wurtzite ZnS (space group P63mc), +2.25% shear strain between [0001] and [1-100]
functional: DD-RSH-CAM
calculated energy gap: 4.12 eV
measured: unstrained ZnS (2H, P63mc): band gap 3.91 eV (2 K, gap at Gamma)